{"formula": "Ga3AlSe6 (gallium aluminum selenide)", "sg": "R3", "xc": "PBEsol", "C44 [GPa]": 16.86, "Voigt-Reuss-Hill Poisson ratio ν_VRH": 0.355, "longitudinal acoustic velocity (polycrystalline average) [km/s]": 4.389, "shear sound speed (polycrystalline) [km/s]": 2.083, "Debye temperature derived from elastic moduli [K]": 252.7}
{"formula": "Cl1 Ge2 P1 Zr2", "sg": "P4mm", "xc": "PET-MAD-S 1.6 (machine-learned potential)", "C44 [GPa]": 68.22, "Voigt-Reuss-Hill Poisson ratio ν_VRH": 0.250, "longitudinal acoustic velocity (polycrystalline average) [km/s]": 5.809, "shear sound speed (polycrystalline) [km/s]": 3.353, "Debye temperature derived from elastic moduli [K]": 420.1}
{"formula": "Ti2MoRu", "sg": "P4/mmm", "xc": "MACE-MPA-0 (machine-learned potential)", "C44 [GPa]": 38.38, "Voigt-Reuss-Hill Poisson ratio ν_VRH": 0.350, "longitudinal acoustic velocity (polycrystalline average) [km/s]": 5.545, "shear sound speed (polycrystalline) [km/s]": 2.666, "Debye temperature derived from elastic moduli [K]": 359.9}
{"formula": "Cu2ScGaO4 (copper scandium gallium oxide)", "sg": "P-3m1", "xc": "SevenNet-0+D3(BJ) (machine-learned potential)", "C44 [GPa]": 12.82, "Voigt-Reuss-Hill Poisson ratio ν_VRH": 0.380, "longitudinal acoustic velocity (polycrystalline average) [km/s]": 5.912, "shear sound speed (polycrystalline) [km/s]": 2.604, "Debye temperature derived from elastic moduli [K]": 383.2}
{"formula": "NbTiAl10 intermetallic", "sg": "R-3", "xc": "PET-OMAD-S (machine-learned potential)", "C44 [GPa]": 84.57, "Voigt-Reuss-Hill Poisson ratio ν_VRH": 0.213, "longitudinal acoustic velocity (polycrystalline average) [km/s]": 7.150, "shear sound speed (polycrystalline) [km/s]": 4.317, "Debye temperature derived from elastic moduli [K]": 565.5}
{"formula": "Ge1 S1 Sn1 Te1", "sg": "R3m", "xc": "PET-OMat-S (machine-learned potential)", "C44 [GPa]": 23.22, "Voigt-Reuss-Hill Poisson ratio ν_VRH": 0.259, "longitudinal acoustic velocity (polycrystalline average) [km/s]": 3.147, "shear sound speed (polycrystalline) [km/s]": 1.794, "Debye temperature derived from elastic moduli [K]": 197.5}
{"formula": "InCo3BiS2", "sg": "R-3m", "xc": "MACE-MPA-0 (machine-learned potential)", "C44 [GPa]": 54.25, "Voigt-Reuss-Hill Poisson ratio ν_VRH": 0.249, "longitudinal acoustic velocity (polycrystalline average) [km/s]": 4.397, "shear sound speed (polycrystalline) [km/s]": 2.543, "Debye temperature derived from elastic moduli [K]": 329.3}
{"formula": "Ti2CuAl intermetallic", "sg": "P3m1", "xc": "SevenNet-0 (machine-learned potential)", "C44 [GPa]": 24.70, "Voigt-Reuss-Hill Poisson ratio ν_VRH": 0.424, "longitudinal acoustic velocity (polycrystalline average) [km/s]": 5.246, "shear sound speed (polycrystalline) [km/s]": 1.904, "Debye temperature derived from elastic moduli [K]": 256.4}
{"formula": "yttrium monoaluminate", "sg": "R3", "measured": "YAlO3 (perovskite structure, Pnma): longitudinal speed of sound = 8.12 km/s (polycrystal), transverse speed of sound = 4.57 km/s (polycrystal)", "xc": "SevenNet-l3i5 (machine-learned potential)", "C44 [GPa]": 57.64, "Voigt-Reuss-Hill Poisson ratio ν_VRH": 0.277, "longitudinal acoustic velocity (polycrystalline average) [km/s]": 7.117, "shear sound speed (polycrystalline) [km/s]": 3.952, "Debye temperature derived from elastic moduli [K]": 565.8}
{"formula": "Cs2PbHgBr6", "sg": "P4/mmm", "xc": "PET-OMat-S (machine-learned potential)", "C44 [GPa]": 5.60, "Voigt-Reuss-Hill Poisson ratio ν_VRH": 0.317, "longitudinal acoustic velocity (polycrystalline average) [km/s]": 2.516, "shear sound speed (polycrystalline) [km/s]": 1.303, "Debye temperature derived from elastic moduli [K]": 126.9}
{"formula": "Fe3PtCo4 intermetallic", "sg": "P4/mmm", "xc": "EAM (force field)", "C44 [GPa]": 133.9, "Voigt-Reuss-Hill Poisson ratio ν_VRH": 0.341}
{"formula": "Ca4CCl4", "sg": "I4/mmm", "xc": "PET-OMAD-S (machine-learned potential)", "C44 [GPa]": 35.63, "Voigt-Reuss-Hill Poisson ratio ν_VRH": 0.266, "longitudinal acoustic velocity (polycrystalline average) [km/s]": 5.660, "shear sound speed (polycrystalline) [km/s]": 3.198, "Debye temperature derived from elastic moduli [K]": 383.5}